With DFT (r2SCAN), we obtain for the (010) surface of CuV4O11 (Cm) a surface energy per unit area of 0.66 J/m².